DFT results

HSE06 predicts that Ni1 Pt2 Zr1 (P4/mmm) has a density of states N(E) averaged over approximately EF ± 0.2 eV of 0.182 states/eV per atom, an average Fermi velocity of 3.494 10⁵ m/s, a Voigt–Reuss–Hill shear modulus of 110.4 GPa, a Hill Young's modulus EH of 284.4 GPa, a C11 of 346.6 GPa and a C12 of 162.2 GPa.
MN15-L predicts that TaAs (Immm) (on the lattice of TaSi) has a density of states N(E) averaged over approximately EF ± 0.2 eV of 0.568 states/eV per atom and an average Fermi velocity of 5.343 10⁵ m/s.